Calculated properties

r2SCAN (on a learned potential's structures, which DFT didn't relax again where its forces were small, with any size correction from that potential's own relaxations) run on wadsleyite (Mg2SiO4) [Imma], ion: Na, by: interstitial, directions: 1 (remark: here with no correction for the supercell's size) finished: migration barrier for interstitial Na along the easiest path = 2.297 eV